compound; case; functional; remark; result
gas-phase reaction Al(CH3CH(CH3)O)I2 → AlI2 + CH3CH(CH3)O; -; a collision-limit estimate on ωB97M(2)//PBE0-D3(BJ) with Lindemann falloff; not checked against measurements; log10 of the upper-bound first-order rate constant (s⁻¹) at 300 °C under 100 Pa of N2 -23.1
O vacancy in amorphous In–Ga–Zn–O with a cation ratio In:Ga:Zn of 3:2:1; 174-atom sample no. 7; r²SCAN; "a learned potential made the glass; not checked against measurements"; "average relative energy across all O sites, each only locally relaxed, with the most stable configuration found as zero, charge +2 1.33 eV; standard deviation of the energy over all O sites at charge +2, each only locally relaxed 0.68 eV"
bare (0001) face of ruthenium; "tricarbonyl(trimethylenemethane)ruthenium adsorbed on a full inhibitor layer of methanethiol (bound by MeSH → CH3S* + ½ H2; 6.3 per nm²), less one molecule per cell,, 1.57 nm² cell, gas at 10 Pa"; transition-state theory on rev-vdW-DF2//r2SCAN+rVV10; "not checked against measurements; with estimated vibrations"; log10 of the equilibrium site occupancy (fraction of sites) by the intact molecule at 250 °C, neglecting reactions -9.8
gas-phase reaction TaCl4(acac) → TaCl4 + acac; acac: acetylacetonato; CCSD(T)//PBE0-D3(BJ); not checked against measurements; bond dissociation enthalpy at 298 K 417.1 kJ mol⁻¹